Computed values

| crystal | symmetry | method | remark | ΔE relative to the P4mm ordered structure (54% unlike pairs) [meV atom⁻¹] |
|---|---|---|---|---|
| TaNbSe | Imma | r2SCAN+D3(BJ)+SOC | doubtful: it includes the strain energy of another functional's geometry | 0.924 |